Calculated properties

Calculations on Pb4HfNbTi2O12 (space group Amm2) with SevenNet-0 (machine-learned potential) yield a ΔH_f of -2.32 eV atom⁻¹.
Calculations on a neutral Pt-site vacancy (V_Pt) (next to 3 S and 3 Te) in Pt2SSe2Te (space group P3m1) (24-atom supercell) with r2SCAN+rVV10 yield a DOS within ~0.4 eV of E_F of 0.371 states/eV per atom.
Calculations on WMoTe4 (space group Cm) with PBE+D3(BJ) yield a ΔH_f of -0.18 eV atom⁻¹.
Calculations on Cu2Ag2In3Sn (space group Pmm2) with RPBE (remark: doubtful: it includes the strain energy of another functional's geometry) yield a ΔH_mix relative to Cu4In3Sn (Pmm2) and Ag4In3Sn (Pmm2) of 26.81 meV/atom.
Calculations on MnNi2Pd3Ge3 (space group Amm2) with DFT-r2SCAN (remark: doubtful: it includes the strain energy of another functional's geometry) yield a ΔH_f of -0.33 eV atom⁻¹.
With DFT-PBE, we obtain for a sheet of Bi3SbS3Te3 (remark: doubtful) an ionization potential (IP) of 5.67 eV.
Calculations on a two-dimensional (2D) nanosheet of 1T-tin disulfide (4 monolayers) with MACE-MPA-0+D3(BJ) (machine-learned potential) yield a cleaving energy of 0.35 J m⁻².
Calculations on a two-dimensional (2D) nanosheet of TiCrCl6 with DFT-PBEsol (remark: doubtful: the gap is so narrow that the bands may be crossed or inverted) yield a calculated energy gap of 0.10 eV.